BiCsSe2 (R-3m)
functional: PET-OMat-S (machine-learned potential)
formation energy: -0.77 eV per atom

PbBi₂HfO₆ (R3, no. 146)
functional: MACE-MPA-0 (machine-learned potential)
remark: doubtful: the cell is unstable against strain in DFT
C11: 106.7 GPa
C12: 104.7 GPa
C13: 41.83 GPa
C33: 69.34 GPa
C44: 17.40 GPa

Ca₃Au₂Zn₂Sb₄ (P-3m1, no. 164), +1.2% biaxial strain parallel to (0001)
functional: r²SCAN
cell parameter a: 4.643 Å
lattice parameter c: 15.44 Å
density ρ: 6.520 g/cc
average nearest-neighbour interatomic distance: 2.879 Å
shortest Sb–neighbor distance in the first coordination shell: 2.691 Å
maximum first-shell bond length around antimony: 2.770 Å

BaHOBr (P6₃mc, no. 186), lattice fixed to that of SrHOBr
functional: HSE12
remark: doubtful
CBM effective mass: 0.77 m₀